First-principles data

We ran r2SCAN meta-GGA on theta-Al<sub>2</sub>O<sub>3</sub> and found that its bulk modulus K is 205 GPa. Experimentally, Al2O3 (phase not stated) has a bulk modulus of 251.2 GPa (adiabatic).
We ran r2SCAN meta-GGA on Zr<sub>2</sub>Ni<sub>3</sub>Ga<sub>5</sub> [Cmc2<sub>1</sub>] and found that its bulk modulus K is 140 GPa.